Calculated properties

thermal ALD of ZrAl3 on Al-terminated D023-ZrAl3(110) from Zr(N(CH3)2)3Cp, then Al(CH3)3, doses: 10 Pa for 2 s then 100 Pa for 10 s, with 5 s purges
functional: a mean-field microkinetic model on RPBE//rev-vdW-DF2 (worse than guessing on published processes)
remark: this model missed its lab check; the model has no sink for the precursor's carbon, so any that stays limits growth; no growth of ZrAl3; that may be false, as this functional puts deposition too far uphill; the co-reactant alone keeps depositing its own metal
net Al GPC at 300 °C: 0.85 atoms/nm²
net Zr GPC at 300 °C: 0.00 atoms/nm²

three-step Ni(Me-AMD)2/Al(CH3)3/H2 thermal ALD process for Ni2Al3 on Al-terminated Ni2Al3(10-11), doses: 10 Pa for 2 s then 100 Pa for 10 s then 100 Pa for 10 s, with 5 s purges, Me-amd: N,N'-dimethylacetamidinate
functional: a mean-field microkinetic model on RPBE//rev-vdW-DF2 (worse than guessing on published processes)
remark: this model missed its lab check; growth from the precursor alone may be false; the precursor already loosens a ligand as it lands; the model has no sink for the precursor's carbon, so any that stays limits growth; saturation is unsure, as dense layers rebuild the surface; no growth of Ni2Al3, with solid AlN favoured; that may be false, as this functional puts deposition too far uphill; the co-reactant alone keeps depositing its own metal; not yet steady; a gap in growth may be false, as a full layer can jam in the model
net Al GPC at 300 °C: 0.14 atoms/nm²
net Ni GPC at 300 °C: 0.028 atoms/nm²

thermal ALD of CoAl on Al/Co-terminated CoAl(110) from CoH(PF3)4, then AlH3(N(CH3)3), doses: 10 Pa for 2 s then 100 Pa for 10 s, with 5 s purges
functional: a mean-field microkinetic model on r2SCAN+rVV10//rev-vdW-DF2 (worse than guessing on published processes)
remark: this model missed its lab check; growth from the precursor alone may be false; the slab's lower magnetic state isn't used; the cycles deposit an excess of the co-reactant's metal, with solid C favoured; the co-reactant alone keeps depositing its own metal; not yet steady
net Al GPC at 300 °C: 4800 atoms/nm²
net Co GPC at 300 °C: 0.0072 atoms/nm²